{"formula": "MoP3S2", "sg": "P-3m1", "xc": "r²SCAN", "clamped-ion dielectric permittivity ε(∞)": 10.94}
{"formula": "tetragonal TaBO₄", "sg": "I4₁/amd", "xc": "r²SCAN", "clamped-ion dielectric permittivity ε(∞)": 4.78, "lowest Γ-point optical vibrational wavenumber [cm⁻¹]": 162, "highest phonon frequency at Γ with the non-analytical term correction [cm⁻¹]": 1164}
{"formula": "hexagonal TaI₃Br₂", "sg": "P6₃/mmc", "xc": "r²SCAN", "clamped-ion dielectric permittivity ε(∞)": 3.96}
{"formula": "Ba2LuNbO6", "sg": "Fm-3m", "xc": "r²SCAN", "clamped-ion dielectric permittivity ε(∞)": 4.54, "lowest Γ-point optical vibrational wavenumber [cm⁻¹]": -28, "highest phonon frequency at Γ with the non-analytical term correction [cm⁻¹]": 805}